PBEsol ΔSCF on r2SCAN+rVV10 geometries run on Ru(0001), with a quarter layer of O in hcp hollows (2×2), surface Ru atom (bonded to O and 9 Ru, and to Br of the adsorbate; 1.1 Å below the adsorbate-free surface's top heavy atom; one of 3 alike) beside adsorbed atomic Br, coverage 0.99 per nm² finished: Ru 3d5/2 core-electron binding energy (CEBE) from EF on a scale anchored to one measured line = 280.18 eV, Ru 3d5/2 chemical shift referenced to the substrate's own Ru 3d5/2 line = 0.19 eV
r2SCAN ΔSCF on r2SCAN+rVV10 geometries run on bare RuAl (110) substrate, surface Ru atom (bonded to H, 6 Al and 4 Ru; level with the adsorbate-free surface's top heavy atom) beside reacted SiH2 (split into SiH (on Ru) and H (on Ru)), θ = 1.00 nm⁻² (remark: its lab check passed, but had no case like this; its calibration, in a metal, may not carry over; other products may be lower) finished: Ru 3d5/2 core-electron binding energy (CEBE) from EF on a scale anchored to one measured line = 278.60 eV